Calculated properties

Ge3TeSeS4, 2D sheet; PBEsol (remark: doubtful); E_vac − E_CBM 5.50 eV
rhombohedral Fe4C3O [R-3m]; r2SCAN; total magnetic moment per atom 0.91 μB per atom
orthorhombic Al4B3P7 [Imm2], at the lattice parameters of Al4B3As7; PET-OMat-S (machine-learned potential); bulk modulus B0 55 GPa
monoclinic PtHf2Ge [P21/m], biaxially strained by +0.5% in the (001) plane; HSE06; calculated energy band gap 0.00 eV
IrRu7 [Fm-3m]; LAK; calculated energy band gap 0.00 eV
hexagonal Ga3CoSc3Ge2 [P-62m]; r2SCAN; formation energy -0.72 eV per atom
tetragonal ZnPtY2 [P4/mmm], at the lattice parameters of Y2NiZn; r2SCAN; average distance from each atom to its closest neighbor 2.987 angstrom; mean Pt-site bond distance (CN = 8) 2.970 angstrom
Ta7V [Pmmm], -0.8% biaxial strain in the (100) plane; r2SCAN; calculated energy band gap 0.00 eV
monoclinic Sr2SbTaO6 [C2/m], at a pressure of 6 GPa; PET-OMAD-S (machine-learned potential); volume per atom 13.6 Å3/atom
rhombohedral CuMo [R-3m]; r2SCAN; average DOS within approximately ±0.2 eV of the Fermi level 0.692 states/eV per atom; average vF 6.100 10⁵ m/s; ΔE relative to Pmma 124.5 meV/atom
monoclinic Ta2Ru2C3 [C2/m]; PBEsol; bulk modulus B0 258 GPa
NaCdI3 [R-3], +1% biaxial strain in the (0001) plane; GLLB-SC; calculated Eg^dir 4.058 eV
Li5AgO4 [C2/m]; PBEsol; formation energy -1.55 eV per atom
tetragonal ordered GaTe0.5S0.5 [P4/mmm]; r2SCAN; formation energy -0.24 eV per atom
monoclinic InSc2Y2N5 [C2/m]; HSE06 (remark: doubtful: it includes the strain energy of another functional's geometry); energy relative to the Imm2 ordering -6.479 meV/atom
H4SnNCl3 [R3], on the lattice of H4SnNBr3; HSE06; calculated Eg^dir 4.215 eV; hole effective mass (harmonic mean over directions) 0.734 m₀